When C6H6ClNO2 [No. 14] is calculated with r2SCAN+rVV10, the main component V_zz of the EFG tensor at N is -3.83 ×10²¹ V/m², the η_Q(N) is 0.80, the magnitude of the N quadrupole coupling constant is 1.89 MHz, the highest ν_NQR(N) is 1.79 MHz, the main component V_zz of the EFG tensor at Cl is 35.9 ×10²¹ V/m² and the η_Q(Cl) is 0.04. When KBi3O4Cl2 [No. 38] is calculated with r²SCAN, the main component V_zz of the EFG tensor at K is 0.52 ×10²¹ V/m², the η_Q(K) is 0.13, the magnitude of the K quadrupole coupling constant is 0.764 MHz, the highest ν_NQR(K) is 0.383 MHz, the main component V_zz of the EFG tensor at O is -7.72 ×10²¹ V/m² and the η_Q(O) is 0.18. When Mn15CrO32 [No. 12] is calculated with r2SCAN+U, the main component V_zz of the EFG tensor at Cr is 6.90 ×10²¹ V/m², the η_Q(Cr) is 0.01, the magnitude of the Cr quadrupole coupling constant is 25.0 MHz and the highest ν_NQR(Cr) is 12.5 MHz. When Rh2AlSi [Cmcm] is calculated with r²SCAN, the main component V_zz of the EFG tensor at Si is -4.43 ×10²¹ V/m² and the η_Q(Si) is 0.52. When Ca5Mg2Al [No. 55] is calculated with r²SCAN, the main component V_zz of the EFG tensor at Mg is 0.23 ×10²¹ V/m², the η_Q(Mg) is 0.31, the magnitude of the Mg quadrupole coupling constant is 1.13 MHz, the highest ν_NQR(Mg) is 0.333 MHz, the main component V_zz of the EFG tensor at Al is 1.40 ×10²¹ V/m² and the η_Q(Al) is 0.13. We ran r2SCAN+U on NaNpW2O8 [No. 82] and found that its main component V_zz of the EFG tensor at Na is -0.29 ×10²¹ V/m², its η_Q(Na) is 0.26, its magnitude of the Na quadrupole coupling constant is 0.733 MHz and its highest ν_NQR(Na) is 0.371 MHz. When ScMoC2 [R-3m] is calculated with r²SCAN, the main component V_zz of the EFG tensor at Sc is 0.90 ×10²¹ V/m², the η_Q(Sc) is 0.00, the magnitude of the Sc quadrupole coupling constant is 4.80 MHz, the highest ν_NQR(Sc) is 1.03 MHz, the main component V_zz of the EFG tensor at Mo is -8.76 ×10²¹ V/m² and the η_Q(Mo) is 0.00. We ran r2SCAN+rVV10 on PbSnH2Cl8 [No. 12] and found that its main component V_zz of the EFG tensor at Pb is -19.4 ×10²¹ V/m², its η_Q(Pb) is 0.88, its main component V_zz of the EFG tensor at Sn is -8.21 ×10²¹ V/m², its η_Q(Sn) is 0.04, its main component V_zz of the EFG tensor at H is 1.63 ×10²¹ V/m² and its η_Q(H) is 0.06.